Simulation summary

rev-vdW-DF2 run on reaction Ru(dmbd)(CO)3* → Ru(CH3C(CH)C(CH2)CH3)(CO)3* + H* on Ru/Si-terminated CsCl-type RuSi(110) precovered with 1.2 dmbd per nm², 1.7 nm² cell, dmbd: 2,3-dimethylbutadiene (remark: this method missed its lab check on clean surfaces' barriers) finished: forward activation barrier from the adsorbed reactant = 1.12 eV, transition-state energy referenced to the vapour-phase reactant = 0.36 eV, transition-state destabilization relative to the clean surface, both energies referenced to the gas (positive = less stable) = 0.16 eV
optB88-vdW//rev-vdW-DF2 run on elementary step cyclo[CCCHCHCH]* ⟶ CHCHCHCC* on the Al-terminated (110) facet of Al3Ta (remark: the same calculation in rev-vdW-DF2 missed its lab check) finished: forward activation barrier from the adsorbed reactant = 1.41 eV
r2SCAN+rVV10//rev-vdW-DF2 run on the reaction SiCH2CHCH2* → CH2CHCH2* + Si* on Si-terminated IrSi(011) (axes b < a < c) (remark: the same calculation in rev-vdW-DF2 missed its lab check; only an estimate, as no saddle converged) finished: forward activation barrier from the adsorbed reactant = 0.49 eV
r2SCAN+rVV10//rev-vdW-DF2 run on Zn–F bond cleavage in adsorbed ZnF on Ir(111), leaving Zn* and F* (remark: the same calculation in rev-vdW-DF2 missed its lab check) finished: forward activation barrier from the adsorbed reactant = 0.88 eV
r2SCAN+rVV10//rev-vdW-DF2 run on splitting of CCHCHCO* into co-products CHCHC* and CO* on the (211) face of rhodium (remark: the same calculation in rev-vdW-DF2 missed its lab check; the slab's lower magnetic state isn't used) finished: forward activation barrier from the adsorbed reactant = 0.21 eV
RPBE//rev-vdW-DF2 run on *SiCl2 → *SiCl + *Cl on Mo(110) predosed with silicon to 14.3 atoms nm⁻², A = 1.12 nm² (remark: the surface itself rearranges; the layer rearranges into a higher form than its reference, and a lower one may exist) finished: forward activation barrier from the adsorbed reactant = 0.45 eV
rev-vdW-DF2 run on decomposition of adsorbed Ta((CH3)3CN) to an adsorbed Ta atom and adsorbed (CH3)3CN on the Si-terminated (10-12) surface of TaSi2 (remark: this method missed its lab check) finished: forward activation barrier from the adsorbed reactant = 1.14 eV
optB88-vdW//rev-vdW-DF2 run on H atom transfer from adsorbed HCN to the Si-terminated Mo5Si3(110) surface, leaving CN* (remark: the same calculation in rev-vdW-DF2 missed its lab check; a much lower path may exist) finished: forward activation barrier from the adsorbed reactant = 1.02 eV, transition-state energy referenced to the vapour-phase reactant = -0.54 eV